DFT results

Crystal; Symmetry; Theory; Remark; ΔE_f [eV per atom]
gamma-TaNO; -; HSE06; -; -2.00
MgHg3ZnTe5; R3m, No. 160; PET-OMAD-S (machine-learned potential); -; -0.31
PbSn2SSe2; P-3m1; TM; doubtful: the cell isn't fully relaxed; -0.49
Mn4Fe2SiGe5; Immm, No. 71; PBEsol; -; -0.21
BaSrAl2Ga2O8; P-3, No. 147; PBEsol; -; -2.68
GaAlBP3; P3m1, No. 156; PET-MAD-S 1.6 (machine-learned potential); -; -0.34
Cs3InP2; Ibam, No. 72; r2SCAN+D4+SOC; -; -0.50
SrIrCuZn; R3m, No. 160; MACE-MPA-0 (machine-learned potential); -; -0.22
Sc4HfZrIn2; I4/mmm, No. 139; HSE06; -; -0.28
Ca2PdPtGa4Sn2; Amm2; r2SCAN; -; -0.63
GeSi3C4; P-4m2, No. 115; PBEsol; -; -0.11
SrPd2Sn2; C2/m; GAM; -; -0.48
BaCa2Zn2; Cmmm, No. 65; r2SCAN; -; -0.18
CaYbCo4Ge4; Cmmm, No. 65; BEEF-vdW; -; -0.46
Na2CdPbS2Se2; Fmm2; PBEsol+D3; doubtful: it includes the strain energy of another functional's geometry; -0.61
Ag2PbS3; Cmc21, No. 36; LDA; -; -0.16
Be3CdZn2Se6; P3m1, No. 156; OFR2; -; -0.73
Ag6Au2Te3Se; R3, No. 146; r2SCAN; -; -0.09
MgRuO4; Pnc2, No. 30; SevenNet-0 (machine-learned potential); -; -1.41
half-Heusler HfNiPb; -; OFR2; -; -0.41
Heusler TiFe2Si; -; r2SCAN; -; -0.53
Nb7Au; P4/mmm, No. 123; PET-OMAD-S (machine-learned potential); -; -0.06
Mo2InGaO8; Imm2, No. 44; LDA; doubtful: it includes the strain energy of another functional's geometry; -2.11
LaHfP2; R-3m, No. 166; mBEEF; -; -1.50
MgHg2Zn2Te5; I-4m2; PET-MAD-S 1.6 (machine-learned potential); -; -0.53
NbVW2; Cmmm, No. 65; MACE-MPA-0 (machine-learned potential); -; -0.05
Sc4As3Te; Cmmm, No. 65; PBEsol; -; -1.39
BaZn2P2; I4/mmm, No. 139; HSE06; doubtful: it includes the strain energy of another functional's geometry; -0.77
MgLuCuP2; P3m1, No. 156; PET-MAD-S 1.6 (machine-learned potential); -; -1.03
Ni2PdO4; Cmmm, No. 65; r2SCAN+rVV10; -; -0.91
Sc3RuGaAl2Ge2; Amm2, No. 38; PBEsol; -; -0.79
Ta2WMoC4; P3m1, No. 156; LDA; doubtful: it includes the strain energy of another functional's geometry; -0.17